AcAuAsH in P3m1, 197Au Mössbauer effect by r2SCAN -> nuclear quadrupole splitting of Au -0.91 mm/s, electric field gradient Vzz at Au -8.61 ×10²¹ V/m², EFG asymmetry (Au) 0.00
AuAlSe2 in Ibam, 197Au Mössbauer effect by r2SCAN+rVV10 -> nuclear quadrupole splitting of Au -4.21 mm/s, electric field gradient Vzz at Au -39.2 ×10²¹ V/m², EFG asymmetry (Au) 0.27
Sc3AuN in R-3c, 197Au Mössbauer spectrum by r2SCAN -> nuclear quadrupole splitting of Au -1.41 mm/s, electric field gradient Vzz at Au -13.3 ×10²¹ V/m², EFG asymmetry (Au) 0.00
La4IrAg3 in P4/mmm, 193Ir Mössbauer spectrum by r2SCAN -> nuclear quadrupole splitting of Ir -0.18 mm/s
SrAu2Se2 in I41/amd, 197Au Mössbauer effect by r2SCAN+rVV10 -> nuclear quadrupole splitting of Au -4.55 mm/s, electric field gradient Vzz at Au -42.1 ×10²¹ V/m², EFG asymmetry (Au) 0.33
LaAuTeS in Pbcm, 197Au Mössbauer spectrum by r2SCAN+rVV10 -> nuclear quadrupole splitting of Au 3.42 mm/s, electric field gradient Vzz at Au 31.8 ×10²¹ V/m², EFG asymmetry (Au) 0.32
Ta7Ir6B8 in P6/m, 193Ir Mössbauer effect by r2SCAN -> nuclear quadrupole splitting of Ir -0.97 mm/s, electric field gradient Vzz at Ir -5.86 ×10²¹ V/m², EFG asymmetry (Ir) 0.70
BiMgAuTe3 in P21/m, 197Au Mössbauer spectrum by r2SCAN+rVV10 -> nuclear quadrupole splitting of Au 3.54 mm/s, electric field gradient Vzz at Au 30.1 ×10²¹ V/m², EFG asymmetry (Au) 0.83
V12AuSi3 in Pmmm, 197Au Mössbauer effect by r2SCAN -> nuclear quadrupole splitting of Au -0.69 mm/s, electric field gradient Vzz at Au -5.99 ×10²¹ V/m², EFG asymmetry (Au) 0.70
Ba8IrPt2Ag in P2/m, 193Ir Mössbauer effect by r2SCAN -> nuclear quadrupole splitting of Ir -0.33 mm/s, electric field gradient Vzz at Ir -2.00 ×10²¹ V/m², EFG asymmetry (Ir) 0.67
AuSn3Se4 in I4/mmm, 197Au Mössbauer effect by r2SCAN+rVV10 -> nuclear quadrupole splitting of Au -0.08 mm/s
Cs2K2Au2O in C2/m, 197Au Mössbauer effect by r2SCAN -> nuclear quadrupole splitting of Au 0.15 mm/s, electric field gradient Vzz at Au 1.25 ×10²¹ V/m², EFG asymmetry (Au) 0.97